Simulation summary

loss of H⁺ from C6H5NO2 to give C6H4NO2⁻ in water, ligand, in any protonation state: picolinate
functional: r²SCAN-D4/SMD//B3LYP-D4 with 12 explicit outer waters
remark: the method's mean absolute error on like measurements is 2.0 log units
pKa value at 25 °C: 4.5